Calculated properties

Compound & Symmetry & Case & Functional & Result \\
\hline
CeSbTe & - & thin film exposing the (001) face, t ≈ 9 Å, outermost Te atoms replaced with Se & PBEsol+SOC & density of states within about 0.2 eV of the Fermi energy 2.941 states/eV per atom; highest spin moment of any atom 0.608 μB; magnitude of the largest atomic orbital magnetic moment 0.931 μB \\
Pt$_5$Ag$_6$ & - & thin film exposing the (100) face, film thickness ~9 Å, {211}-oriented with respect to the parent cubic axes, Au in place of the outermost Pt & r2SCAN meta-GGA & density of states within about 0.2 eV of the Fermi energy 0.401 states/eV per atom \\
CrWNb2C2 & No. 99 & (110) surface, 6.7 Å slab & r2SCAN meta-GGA & density of states within about 0.2 eV of the Fermi energy 0.545 states/eV per atom \\
TaPtCuZn & F$\bar{4}$3m, no. 216 & (1 1 0) face, 17.4-Å-thick slab & HSE06 hybrid DFT & density of states within about 0.2 eV of the Fermi energy 0.383 states/eV per atom \\